DFT results

r²SCAN+D4 gives Ba₄Cu₂Au (P1̄) (P-1 order) a DOS within ~0.4 eV of EF of 0.800 states/eV per atom. MS2 predicts that TiVO₄ (Pmc2₁) (+1.5% biaxial strain in the (001) plane, other dimensions held) has a DOS within ~0.4 eV of EF of 0.112 states/eV per atom, a spin polarization ratio near the Fermi energy of 97.11 % and a largest local spin magnetic moment μ_spin of 1.053 μ_B. HSE06 predicts that HfNbSe₃Te (Pm) has a DOS within ~0.4 eV of EF of 0.399 states/eV per atom. LDA predicts that HfZrTi6N8 (Fmmm) (+3% shear strain between [100] and [010]) has a DOS within ~0.4 eV of EF of 0.402 states/eV per atom. TM gives Fe3Mn2PdNi6 (Pmm2) a DOS within ~0.4 eV of EF of 0.981 states/eV per atom, a spin polarization ratio near the Fermi energy of -15.95 % and a largest local spin magnetic moment μ_spin of 2.967 μ_B. r²SCAN+D3(BJ) gives TaMo3S7Te (P3m1) (+6.75% shear strain between [11-20] and [1-100]) a DOS within ~0.4 eV of EF of 0.219 states/eV per atom, an energy difference ΔE with respect to the unstrained lattice of 21.05 meV atom⁻¹ and a shear stress τ of 5.149 GPa. LAK predicts that V₂WN₃ (P3) (+1% biaxial strain in the (0001) plane) has a DOS within ~0.4 eV of EF of 0.609 states/eV per atom. MS-B86bl predicts that In5AlP2As4 (P4mm) (+2% uniaxial strain along [110]) has a DOS within ~0.4 eV of EF of 0.435 states/eV per atom.